Simulation summary

| Compound | Space group | Case | Theory | Remark | Result |
|---|---|---|---|---|---|
| AuNSr₆ | C2/m | neutral Srᵢ, cell size N_atoms = 32 | r²SCAN | - | largest shift of a host atom 3.552 Å |
| Co₈FeNi | Pm | Al_Fe, site fraction 1/4 | GAM | doubtful: it includes the strain energy of another functional's geometry | substitution energy -0.76 eV |
| niobium diboride | P3̄m1 | Pb_Nb, site fraction 1/18 | r²SCAN | - | substitution energy 8.43 eV |
| CaLa₂Se₄ | P2/m | neutral V_Ca, 28-atom simulation cell, with respect to the elemental phases | r²SCAN | - | formation energy 6.62 eV |
| CdHg5S2Se2Te2 | C2 | - | PET-OMat-S (machine-learned potential) | - | shear modulus (Hill average) 13.98 GPa; Young's modulus (Hill average) 37.66 GPa; highest zone-centre vibration of the computed cell 234.2 cm⁻¹; energy of mixing from Cd3SSeTe and Hg3SSeTe in the Imm2 structure -7.370 meV/atom; Poisson's ratio (Hill average) 0.347; longitudinal speed of sound in a polycrystal 2.908 km/s |
| Cl₂Fr₃H | P3̄m1 | Cs_Fr (next to 3 Cl and 3 H), site fraction 1/12 | LDA | - | calculated widest gap near the Fermi level 2.326 eV; calculated gap between filled and empty levels 2.326 eV |
| zircon-type scandium orthovanadate | - | Au_Sc, site fraction 1/6 | LDA | doubtful: it includes the strain energy of another functional's geometry | substitution energy 11.29 eV |
| Co₅Mn₃Ni₂ | P4/mmm | (110) slab, t_film = 3.4 Å | r²SCAN | not the ground state | work function 4.42 eV |
| AlNi₄ | - | (001) film, ≈7 Å thick, Al → Mo substitution at the outermost Al sites | HSE | - | density of states within about 0.2 eV of the Fermi level 0.431 states/eV per atom |
| Ni₄PdPt₂ | R3m | Al_Ni (next to 9 Ni and 3 Pd), x_Al = 25% | r²SCAN | - | density of states within about 0.4 eV of the Fermi level 0.741 states/eV per atom; spin polarisation near the Fermi level -38.16 %; net spin moment of the cell 2.777 μB; largest spin moment on one atom 1.028 μB |
| Nb₃Te | Pm3̄n | - | PBEsol+DMFT | - | largest lasting moment of a d shell in the paramagnet 0.060 μB; largest instantaneous moment of a d shell 1.736 μB; mass enhancement of the quasiparticles 1.102 |
| Ag₄CaGe₂S₈Sr | P222 | - | PET-OMat-S (machine-learned potential) | - | formation energy -0.72 eV/atom |
| Co₃Fe₅NiPt | P4mm | (110) slab, t_film = 5.8 Å | HSEsol | doubtful: it includes the strain energy of another functional's geometry | surface energy 2.57 J/m2 |
| In3Ga5Se5S3 | P3m1 | As substituting for Se (site 5 of 5), 1 in 15 | rVV10 | - | substitution energy 1.67 eV |
| Ge2PtS2Te2 | C2/m | - | BEEF-vdW | - | calculated band gap 0.27 eV |
| BaAg2O2 | I41/amd | - | MS2 | - | calculated band gap 1.97 eV |